Computed values

Formula  Symmetry  System  Theory  Remark  Result
monoclinic C2Mn3PtV2  Cm  -  r2SCAN+rVV10  doubtful  density of states within about 0.4 eV of the Fermi level 0.612 states/eV per atom; spin polarisation near the Fermi level 5.93 %; largest spin moment on one atom 2.625 μB
tetragonal InPd5Sb  P4/mmm  Zn_Pd (12-fold site), on 1 of 20 sublattice sites  AM05  -  density of states within about 0.4 eV of the Fermi level 0.332 states/eV per atom
monoclinic CSi5Sn2  Pm  -  MVS  -  density of states within about 0.4 eV of the Fermi level 0.176 states/eV per atom
monoclinic Mo2Ta2W3  C2/m  Sc_Ta, with 25% scandium  r2SCAN-L  -  density of states within about 0.4 eV of the Fermi level 0.559 states/eV per atom
Sc18Ni6PtAu11  P31m  -  r2SCAN+rVV10  -  density of states within about 0.4 eV of the Fermi level 0.668 states/eV per atom
Sc5Ge2Te2  Cmce  neutral Sc-on-Ge antisite, 36-atom cell  HSE06  -  density of states within about 0.4 eV of the Fermi level 0.649 states/eV per atom
Nb4ReMo  P2/m  -  PBEsol  -  density of states within about 0.4 eV of the Fermi level 0.625 states/eV per atom
tetragonal CrPPd5  P4/mmm  neutral P_Cr, periodic cell with 28 atoms  vdW-DF2  -  density of states within about 0.4 eV of the Fermi level 0.679 states/eV per atom; spin polarisation near the Fermi level 54.79 %; net spin moment of the cell 11.4 μB; largest spin moment on one atom 3.448 μB
hexagonal AuCu2Sn3  P6_3/mmc  -  LAK  -  density of states within about 0.4 eV of the Fermi level 0.327 states/eV per atom
tetragonal O2Sc4Sn3Y2  I4/mmm  Ge_Sn (8-fold site), on 1 of 9 sublattice sites  optPBE-vdW  -  density of states within about 0.4 eV of the Fermi level 0.530 states/eV per atom
monoclinic Ge4MoRu  P2_1/m  -  rev-vdW-DF2  -  density of states within about 0.4 eV of the Fermi level 0.429 states/eV per atom
Sc12ZrAl3  P4/mmm  -  r2SCAN  -  density of states within about 0.4 eV of the Fermi level 1.251 states/eV per atom
trigonal EuMg2Sb2  P-3m1  As_Sb, with 25% arsenic  SCAN+rVV10  -  density of states within about 0.4 eV of the Fermi level 1.240 states/eV per atom; spin polarisation near the Fermi level 99.34 %; net spin moment of the cell 14 μB; largest spin moment on one atom 6.649 μB
rhombohedral AuBa2Ca  R3m  neutral Vac_Ba (12-fold site), periodic cell with 28 atoms  HSE06  -  density of states within about 0.4 eV of the Fermi level 0.931 states/eV per atom
monoclinic ordered GaP0.25Sb0.75  Cm  -  r2SCAN  -  density of states within about 0.4 eV of the Fermi level 0.043 states/eV per atom
HfNbTi2O8  Immm  -  r2SCAN  -  density of states within about 0.4 eV of the Fermi level 0.286 states/eV per atom; spin polarisation near the Fermi level 63.20 %; largest spin moment on one atom 0.299 μB